Simulation summary

We ran r2SCAN on ZrCuGa5 in P4/mmm and found that its first-neighbor distance r(Cu–Ga) is 2.49 Å, its shortest Ga–Ga bond length is 2.64 Å and its first-neighbor distance r(Zr–Ga) is 2.88 Å. We ran r²SCAN+rVV10 on NaRhCl4 in C2/c and found that its first-neighbor distance r(Rh–Cl) is 2.33 Å and its first-neighbor distance r(Na–Cl) is 2.72 Å. When Pb2LaAgS4 in Cmcm is calculated with r²SCAN+rVV10, the first-neighbor distance r(Ag–S) is 2.56 Å, the first-neighbor distance r(Pb–S) is 2.82 Å and the first-neighbor distance r(La–S) is 2.90 Å. We ran r2SCAN on Ba4GeP in P4/mmm and found that its first-neighbor distance r(Ba–P) is 3.37 Å and its first-neighbor distance r(Ba–Ge) is 3.43 Å. When PrHo3S6 in P2_1/m is calculated with r2SCAN, the first-neighbor distance r(Ho–S) is 2.64 Å and the first-neighbor distance r(Pr–S) is 2.92 Å. We ran r2SCAN on Co8Sn in I4/mmm and found that its shortest Co–Co bond length is 2.38 Å and its first-neighbor distance r(Co–Sn) is 2.65 Å. When Sc3MgAl2 in P4/mmm is calculated with r2SCAN, the first-neighbor distance r(Sc–Al) is 2.93 Å and the first-neighbor distance r(Sc–Mg) is 3.07 Å. When Sc2IrGa5 in I4/mmm is calculated with r2SCAN, the shortest Ga–Ga bond length is 2.83 Å, the first-neighbor distance r(Sc–Ga) is 2.83 Å and the first-neighbor distance r(Sc–Ir) is 2.83 Å. When ScCoCuSi2 in I-4m2 is calculated with r2SCAN, the first-neighbor distance r(Co–Si) is 2.30 Å, the first-neighbor distance r(Cu–Si) is 2.30 Å and the first-neighbor distance r(Sc–Si) is 2.91 Å. We ran r²SCAN+rVV10 on YTe in P63/mmc and found that its first-neighbor distance r(Y–Te) is 3.01 Å. We ran r²SCAN+rVV10 on CaPdBi2 in Cmcm and found that its first-neighbor distance r(Pd–Bi) is 2.87 Å and its first-neighbor distance r(Ca–Pd) is 3.21 Å. When K2CeNpN4 in P2/m is calculated with r2SCAN, the first-neighbor distance r(Np–N) is 2.06 Å, the first-neighbor distance r(Ce–N) is 2.33 Å and the first-neighbor distance r(K–N) is 2.87 Å. When LiSr2Be(B2O5)(BO3) in P21/c is calculated with r2SCAN, the first-neighbor distance r(B–O) is 1.35 Å, the first-neighbor distance r(Be–O) is 1.63 Å, the first-neighbor distance r(Li–O) is 1.86 Å and the first-neighbor distance r(Sr–O) is 2.48 Å. We ran r2SCAN on Mn2Au6In in C2/m and found that its first-neighbor distance r(Mn–Au) is 2.79 Å and its first-neighbor distance r(Au–In) is 2.81 Å. When FeCuP in P4/nmm is calculated with r2SCAN, the first-neighbor distance r(Fe–P) is 2.24 Å and the first-neighbor distance r(Cu–P) is 2.26 Å. When CuAlTiS4 in Imma is calculated with r2SCAN, the first-neighbor distance r(Cu–S) is 2.26 Å, the first-neighbor distance r(Al–S) is 2.40 Å and the first-neighbor distance r(Ti–S) is 2.43 Å.